DFT results

Crystal; Symmetry; expt.; Functional; Calculated band gap [eV]
HfNH; Pnma; -; HSE06; 1.88
rock-salt CdS; Fm-3m; CdS (phase not stated): band gap = 2.5 eV (macroscopic crystal); HSEsol; 1.10
V3S4; C2/m; -; HSE06; 0.34
Ti2BN; R-3m; -; r2SCAN; 0.00
GdMg11FeSi11O36; P1; -; HSE06; 3.66
ordered K0.5Na0.5YZrO4; P-42_1m; -; r2SCAN; 4.04
ZnAs2O4; P4_2/mbc; -; HSE06; 4.19
BaSrWO5; Pnma; -; HSE06; 4.23
2H-BaMnO3; P6_3/mmc; -; HSE06; 3.92
NiGeO4; Pnma; -; r2SCAN+rVV10; 1.04
AlGeTe; R-3m; -; vdW-DF3-opt2; 0.43
WSi2N4; R3m; -; HSE06; 2.98